Computed values

According to ωB97M-V//r2SCAN+rVV10, HfCl₄ on the bare In₂O₃(111) surface, bixbyite structure (coverage 0.56 per nm², reacted: split into HfCl3 (on In and O) and Cl (on In), 1 Hf-Cl bond opened) (remark: not checked against measurements; other products may be lower) has an energy change on reactive adsorption of the gas-phase molecule (negative if exothermic) of -3.80 eV.
According to harmonic transition-state theory on rev-vdW-DF2, the reaction CH2CH2OH* → CH2CHOH* + H* on Co(0001) (remark: this method missed its lab check on barriers) has a log10(kf/s⁻¹) at 200 °C of 10.4, a log10(kf/s⁻¹) at 300 °C of 10.8, a log10(kf/s⁻¹) at 400 °C of 11.1 and a log10(k_rev/s⁻¹) at 300 °C, per site at unit coverages of 6.5.
At the DFT-PBEsol level, a cluster of 6 Fe atoms on the clean Ti termination of TiN(111) (lowest-lying isomer found, unreacted with the support) (remark: the same calculation in r2SCAN+rVV10 missed its lab check; the slab's magnetism may be an artefact; its magnetic state differs between methods) shows a per-atom dissociation energy of the supported cluster into isolated adatoms of 0.45 eV, an adatom detachment energy (one atom, final state an isolated adatom) of 0.62 eV, a formation energy per metal atom (reference: bulk metal) of 0.53 eV, a mean adsorption energy per atom relative to free atoms (positive = exothermic) of 5.13 eV, a splitting energy into 4-atom + 2-atom adsorbed clusters of 0.89 eV and a splitting energy into 3-atom + 3-atom adsorbed clusters of 0.85 eV.
At the ωB97M-V/SMD//B3LYP-D4 level, Sn–N bond scission by HF(aq) in the Sn(OH)₃-NHSn(OH)₃ cluster model of an oxidized Sn nitride surface (explicit solvation by 3 further H2O, 1 mol dm⁻³ etchant, mechanism in which the metal first coordinates the new ligand) (remark: this method missed its lab check; the change with temperature is unreliable; the metal has fewer neighbors than in many solids, so may react far more easily than its film; the metal may hold too few waters; ωB97M-V's barriers on metals are below measured ones; forms with a further bridge, which can be much lower, were left out) shows an activation free energy at 80 °C (largest rise from the reactants or any earlier minimum) of 55.9 kJ mol⁻¹ and a log10 of the reaction rate per bond in 1/s from the Eyring equation at 80 °C with 1 M etchant of 4.6.
According to r2SCAN+rVV10, wurtzite AlN with 16.7% Y on the cation sublattice ((0001) film, biaxial strain ε = +3%, one quasi-random cation arrangement in an Al₄₀Y₈N₄₈ cell) has a mean basal-plane Born effective charge of Al (⊥ c) of 2.59 e, a mean transverse (Born) effective charge Z*T of Al for displacement and polarization along c of 2.74 e, a mean basal-plane Born effective charge of Y (⊥ c) of 3.14 e, a mean transverse (Born) effective charge Z*T of Y for displacement and polarization along c of 3.50 e, a mean basal-plane Born effective charge of N (⊥ c) of -2.68 e and a mean transverse (Born) effective charge Z*T of N for displacement and polarization along c of -2.87 e.
According to HSE06 on r2SCAN geometries, a Ga atom (bonded to 4 O at 1.87 to 1.96 Å) in amorphous In-Ga-Zn oxide (In:Ga:Zn = 1:3:2) (defect-free, quenched sample 2) (remark: such values missed their lab check; a learned potential made the glass; the sign means little, as η is near 1) has a C_Q(⁷¹Ga) of -16.7 MHz.
According to RPBE//r2SCAN+rVV10, the reaction H(g) + H* → H2(g) (abstraction by a radical) at a surface Si atom on H-terminated Si(001)-(2×1) with one subsurface Ge atom directly below the reaction site (cell cross-section 2.36 nm² parallel to the surface) (remark: not checked against measurements) has a reaction energy ΔE, separated reactants → separated products of -1.22 eV, an energy of the adsorbed products relative to the separated reactants, before desorption of -1.22 eV and a desorption energy E_des (gaseous product) of 0.00 eV.
According to r2SCAN+rVV10//rev-vdW-DF2, the reaction Ni(CO)4* → Ni(CO)3* + CO* on Al/Ni-terminated NiAl(110) precovered with 4.3 CO per nm² (0.94 nm² of surface per periodic cell) (remark: the same calculation in rev-vdW-DF2 missed its lab check on clean surfaces' barriers; any barrier to entering the layer is left out) has an ETS relative to the gas-phase reactant of -0.54 eV.
At the vdW-DF2 level, NMe3 adsorbed on bare Rh(111) (coverage 1.01 × 10¹⁴ cm⁻², molecular state) (remark: the same calculation in r2SCAN+rVV10 missed its lab check) shows an electronic adsorption energy ΔE_ads, exothermic negative of -0.99 eV.
According to B3LYP-D4/C-PCM, H₃PO₄-mediated Si–O bond cleavage of Si(OH)₂F-OH in water (1 M etchant, 3 more waters treated explicitly, associative channel) (remark: this method missed its lab check) has an increase in Gibbs energy at 25 °C across the pair of points setting the barrier in ωB97M-V of 35.5 kJ mol⁻¹.
At the r2SCAN + Boltzmann transport level, C54 TiSi2(001) with 8.3 C atoms per nm², deposited at random and annealed (mean of 2 samples, 157 Å² surface cell, with a the shortest axis and c the longest) (remark: this method missed its lab check on pure metals; the bare face reconstructs in this cell) shows a 1 - p (0 for a specular surface) of 0.812, a one surface's contribution to (ρ − ρ0)d in a thick film, averaged over all current directions of 13.33 μΩ cm nm, a Δρ·d per surface, thick-film limit, I ∥ [100] of 14.56 μΩ cm nm and a Δρ·d per surface, thick-film limit, I ∥ [010] of 12.10 μΩ cm nm.
According to r2SCAN+rVV10, an S atom (bonded to 2 H, and to 2 Ni of the surface) of intact adsorbed H2S on bare NiSi(010), in the setting Pnma, whose b is the shortest axis (coverage 0.89 per nm²) (remark: the thin slab distorts; the surface is metastable, as it has a lower form; at best metastable, as a reacted form is lower; a bond of the surface opens) has a shortest S-H bond distance of 1.35 Å, a d_max(S–H) of 1.36 Å, a shortest S–Ni bond length to the surface of 2.17 Å, a d_max(S–Ni_surf) of 2.19 Å and a height z (z = 0 at the top heavy atom of the adsorbate-free surface) of 1.7 Å.